amorphous InGaZnO4 of low density (4.75 g/cm³), O atom (bonded to 2 In and 2 Zn; 3.85 Å from the defect) at interstitial H (charge +1; as a hydroxyl; nearest metals Ga at 2.4 Å, In at 2.7 Å, Ga at 3.3 Å, Zn at 3.5 Å and Ga at 3.7 Å) by r²SCAN (remark: such values missed their lab check; a learned potential made the glass) → ¹⁷O NMR quadrupolar coupling parameter C_Q -3.66 MHz, quadrupolar asymmetry 0.44
methylated a-SiO₂ (SiOCH model) with 2.8 Si-CH₃ and 1.4 OH per nm², Si2Cl6 adsorbed on a full inhibitor layer of (dimethylamino)trimethylsilane (bound by SiMe3(NMe2) + H* → SiC3H9* + C2H7N; 0.7 per nm²), 1.45 nm² periodic slab, gas held at 10 Pa by transition-state theory on r²SCAN+rVV10 (remark: not checked against measurements; one patch of a glass that a learned potential made; the slab may have a lower form; with estimated vibrations) → log10 of the equilibrium fractional coverage of the molecular (non-dissociated) precursor state at 400 °C, ignoring its reactions -10.1